Calculated properties

When thermal ALD of Rh on Rh(111) from Rh(EtCp)(chd), then NH3 (doses: 10 Pa for 2 s then 100 Pa for 10 s, with 5 s purges, chd: 1,3-cyclohexadiene) is calculated with a mean-field microkinetic model on optB88-vdW//rev-vdW-DF2 (worse than guessing on published processes) (remark: this model missed its lab check; the model has no sink for the precursor's carbon, so any that stays limits growth; no growth of Rh, with solid C favoured; that may be false, as this functional puts deposition too far uphill), the net Rh deposition per ALD cycle at 100 °C is 0.00 atoms/nm², the net Rh deposition per ALD cycle at 200 °C is 0.00 atoms/nm² and the net Rh deposition per ALD cycle at 300 °C is 0.00 atoms/nm².